Computed values

compound  case  theory  remark  mean ICOHP of the intact back bonds to N before the modification (surface Zr bonded to 1 Cl of the added atoms) [eV]  mean ICOHP of the intact back bonds to N after the modification (surface Zr bonded to 1 Cl of the added atoms) [eV]
initially bare ZrN(100), after adsorbing 2.4 Cl per nm²  0.84 nm² cell  r²SCAN+rVV10  from a provisional projection  -3.69  -3.27